Calculated properties

Cs<sub>2</sub>NaAgBr<sub>6</sub> (space group I4/m, #87) by r²SCAN+rVV10 -> calculated bandgap 0.15 eV
Ag<sub>2</sub>SiTe<sub>3</sub> (space group Imm2, #44) by HSE06 hybrid DFT -> calculated bandgap 0.00 eV
Ba<sub>2</sub>LaTaO<sub>6</sub> (space group C2/m, #12) by r2SCAN meta-GGA -> calculated bandgap 4.13 eV
wurtzite-stannite Cu2ZnGeS4 by DD-r²SCANH with spin-orbit coupling -> calculated bandgap 1.85 eV; vs measured: band gap 2.02 eV (wurtz-stannite, 300 K, indirect, average or recommended value)
orthorhombic perovskite NaSbO<sub>3</sub> by HSE06 hybrid DFT -> calculated bandgap 3.14 eV; vs measured: NaSbO3 (ilmenite, R-3): band gap 3.6 eV
Ni<sub>2</sub>PdF<sub>6</sub> (space group P4<sub>2</sub>/mnm, #136) by HSE06 hybrid DFT -> calculated bandgap 3.87 eV
NaHSO4 (space group Cc) by DD-r²SCANH -> calculated bandgap 10.93 eV
B<sub>2</sub>O<sub>3</sub>-II by QSGW -> calculated bandgap 13.49 eV; vs measured: B2O3 (amorphous): optical gap 7.2 eV (UV absorption edge)